First-principles data

Task: estimate the r2SCAN meta-GGA result for Tl<sub>5</sub>CdZrLu in Pmmm, orthorhombic.
Answer: density 11.96 g/cm³, energy above competing phases 47 meV/atom, cohesive energy 2.78 eV/atom and states at Fermi level 0.39 per eV per atom

Q: What does r2SCAN meta-GGA give for Nb<sub>3</sub>ScO<sub>6</sub> in P6<sub>3</sub>22, hexagonal?
A: The density is 5.77 g/cm³, the energy above competing phases is 13 meV/atom and the cohesive energy is 6.97 eV/atom.

Q: What does r2SCAN meta-GGA give for Y<sub>2</sub>Ba<sub>4</sub>NaB<sub>8</sub>O<sub>18</sub>IBr<sub>2</sub> in P4<sub>2</sub>nm, tetragonal?
A: The density is 4.23 g/cm³, the energy above competing phases is 58 meV/atom and the cohesive energy is 6.26 eV/atom.

Q: What does r²SCAN+U give for 2H-silver cobaltite?
A: The density is 7.57 g/cm³ and the energy above competing phases is -84 meV/atom.